First-principles data

Ti(N(CH3)2)2Cl2 adsorbed on Si-terminated C54-TiSi2(111) precovered with 17.6 Si per nm², 1.36 nm² cell / rev-vdW-DF2 (remark: the surface itself rearranges; the layer rearranges into a lower form than its reference; the layer has a lower arrangement that the search missed; the search may have missed a lower arrangement of the layer) / length of the longest Ti-N bond within the adsorbed species 1.89 Å / length of the longest C-N bond within the adsorbed species 1.46 Å / length of the longest Ti-Cl bond within the adsorbed species 2.27 Å